First-principles data

1. Ta3AlC2 MAX phase: r2SCAN, from the Fermi surface mean plasma frequency 1.75 eV